DFT results

r2SCAN+U predicts that CaPu4O12 (#12) has a shortest Pu–O bond length of 1.83 angstrom and a shortest Ca–O bond length of 2.42 angstrom.

r2SCAN gives MnIr2Pt (#123) a shortest Ir–Pt bond length of 2.72 angstrom and a shortest Mn–Ir bond length of 2.72 angstrom.